Task: estimate the HSE06-D3(BJ)//r2SCAN+rVV10 result for the etch step (*Si)3SiH + H2O2(g) → (*Si)2SiH(OH) + *Si(OH) (H2O2 breaking the Si-Si back bond) on Si(111), with one H on each top Si atom (1.15 nm² cell) (remark: not checked against measurements).
Answer: adsorption energy before reaction (negative if bound) -0.17 eV and reaction energy (from the separated reactants to the product) -3.37 eV

Task: estimate the rev-vdW-DF2//r2SCAN+rVV10 result for the reaction O-SiMe3* + H2O2 → O-SiMe2(OMe)* + H2O (oxidant's insertion; following O-H* + SiMe3(NMe2) → O-SiMe3* + HNMe2; the grafted Si is bonded to one O of the surface) on low-cristobalite SiO2(101) with 4.9 single silanol groups per square nanometre (1.63 nm² supercell) (remark: not checked against measurements).
Answer: adsorption energy before reaction (negative if bound) -0.70 eV, reaction energy (from the separated reactants to the separated products) -3.42 eV, reaction energy (from the separated reactants to the separated products, at the best site found) -3.67 eV, reaction energy (from the separated reactants to the adsorbed products, before desorption) -4.10 eV and desorption energy of the gaseous product 0.68 eV

Q: What does HSE06-D3(BJ)//r2SCAN+rVV10 give for the etch step (*Si)2GeCl2 + Cl(g) → (*Si)GeCl3 + *Si• (Cl• breaking the Ge-Si back bond, from the Ge side; once the site has reacted with 1 Cl2) on Si0.5Ge0.5(100)-(2×1), with one Cl on each dimer atom (site with one Ge atom initially bonded to two Cl (2.14, 2.24 Å) and two Si (2.37, 2.46 Å), 1.22 nm² surface cell) (remark: not checked against measurements; includes the strain of a crowded layer; one random arrangement of the alloy; without the halogen atom's spin-orbit coupling)?
A: The adsorption energy before reaction (negative if bound) is -0.22 eV.